Simulation summary

Crystal, System, Method, "⟨q_Bader⟩, added F, CN_Zr = 1 [e]", Mean F-Zr bond length for added fluorine bonded to 1 Zr [Å]
"initially bare ZrN(100), after adsorbing 1.2 F per nm²", 0.84 nm² cell, r2SCAN+rVV10, -0.76, 1.963